First-principles data

BaHfCr₂O₇ (space group #74) by r2SCAN meta-GGA => D(E) averaged from about 0.4 eV below to about 0.4 eV above EF 0.234 states/eV per atom, DOS spin polarization near EF 100 %, maximum local spin moment 1.979 Bohr magnetons
BiSbS₂ (space group #156) by PBE+D3(BJ) => volume 26.1 Å³/atom
TaNbSb₂ (space group #44) by DFT (PBE) (remark: without LO-TO splitting) => maximum zone-center phonon frequency (no LO-TO splitting) 228 cm^-1
CdZnSeTe (space group #160), ε = +1.5% along [11̄00], all other strain components zero by PET-MAD-S 1.6 (machine-learned potential) => E(ε) − E(0) 1.425 meV atom⁻¹, uniaxial tensile stress (negative in compression) 1.085 GPa